hybrid DFT (HSE06) predicts that H in an interstitial position paired with a F substitutional on O (H(i)–F(O)) in monoclinic hafnium(IV) oxide in P2_1/c (charge -1, spin 1/2, on the O site with 3 Hf at a mean 2.08 Å, about C1 symmetry, nucleus: H with 2 Hf at 2.00 to 2.05 Å, 1 F at 2.14 Å and 3 O at 2.20 to 2.25 Å, part of the defect, 3.11 Å from the atom with the most spin) (remark: this charge is never the stable one) has an isotropic ¹H hyperfine coupling a of -0.26 MHz, an axial ¹H hyperfine coupling b (A∥ = a + 2b) of 0.94 MHz and a net spin on the atom (in its Voronoi cell) of 0.001 electrons.
r2SCAN on HSE06 geometries predicts that H in an interstitial position paired with a Sn substitutional (H(i)–Sn(Si)) in elemental silicon (charge 0, spin 1/2, about C3v symmetry, nucleus: H with 1 Si at 1.56 Å, part of the defect, 4.39 Å from the atom with the most spin) (remark: this charge is never the stable one; sensitive to the k-mesh; rough, as it's sensitive to the k-mesh) has an isotropic ¹H hyperfine coupling a of 145 MHz and an axial ¹H hyperfine coupling b (A∥ = a + 2b) of 0.18 MHz.
hybrid DFT (HSE06) predicts that H in an interstitial position paired with the Al vacancy (H(i)–V(Al)) in aluminium nitride (charge +1, spin 3/2, about Cs symmetry, nucleus: H with 1 N at 1.02 Å, part of the defect, 2.61 Å from the atom with the most spin) (remark: a state with opposed spins is lower; the ground state is unsure) has an isotropic ¹H hyperfine coupling a of 0.14 MHz, an axial ¹H hyperfine coupling b (A∥ = a + 2b) of 1.95 MHz, a net spin on the atom (in its Voronoi cell) of 0.047 electrons and a net p spin on the atom (in its PAW sphere) of 0.002 electrons.
DD-PBE0 on HSE06 geometries gives H in an interstitial position paired with the Al vacancy (H(i)–V(Al)) in alpha-aluminum(III) oxide in R-3c (charge -1, spin 1/2, about C1 symmetry, nucleus: H with 1 O at 0.98 Å, part of the defect, 2.49 Å from the atom with the most spin) an isotropic ¹H hyperfine coupling a of -0.27 MHz, an axial ¹H hyperfine coupling b (A∥ = a + 2b) of 5.20 MHz and a net spin on the atom (in its Voronoi cell) of 0.005 electrons.
r2SCAN on HSE06 geometries predicts that H in an interstitial position paired with a B substitutional on Si (H(i)–B(Si)) in β-trisilicon tetranitride (charge -1, spin 1/2, about C1 symmetry, nucleus: H with 3 N at 2.35 to 2.50 Å and 2 Si at 2.57 to 2.63 Å, part of the defect and with the most spin) (remark: this charge is never the stable one) has an isotropic ¹H hyperfine coupling a of 1356 MHz, an axial ¹H hyperfine coupling b (A∥ = a + 2b) of -1.29 MHz and a net spin on the atom (in its Voronoi cell) of 0.778 electrons.
PBEsol on HSE06 geometries gives H in an interstitial position paired with a Hf substitutional on Si (H(i)–Hf(Si)) in α-quartz silicon(IV) oxide (charge 0, spin 1/2, about C1 symmetry, nucleus: H with 6 O at 2.30 to 2.53 Å and 1 Hf at 2.34 Å, part of the defect and with the most spin) (remark: this charge is never the stable one) an isotropic ¹H hyperfine coupling a of 1276 MHz, an axial ¹H hyperfine coupling b (A∥ = a + 2b) of 4.91 MHz and a net spin on the atom (in its Voronoi cell) of 0.763 electrons.
DD-PBE0 on HSE06 geometries predicts that H in an interstitial position paired with the Si vacancy (H(i)–V(Si)) in zincblende Si0.5Ge0.5 in F-43m (an ordered alloy, charge -1, spin 1, about C3v symmetry, nucleus: H with 1 Ge at 1.53 Å, part of the defect, 2.71 Å from the atom with the most spin) has an isotropic ¹H hyperfine coupling a of -1.14 MHz, an axial ¹H hyperfine coupling b (A∥ = a + 2b) of 0.38 MHz and a net spin on the atom (in its Voronoi cell) of 0.064 electrons.
PBEsol on HSE06 geometries gives H in an interstitial position paired with a N substitutional on O (H(i)–N(O)) in bixbyite diindium trioxide in Ia-3 (charge +1, spin 1/2, about C1 symmetry, nucleus: H with 1 O at 0.98 Å, part of the defect, 3.83 Å from the atom with the most spin) (remark: this charge is never the stable one) an isotropic ¹H hyperfine coupling a of -0.54 MHz, an axial ¹H hyperfine coupling b (A∥ = a + 2b) of 0.98 MHz and a net spin on the atom (in its Voronoi cell) of 0.000 electrons.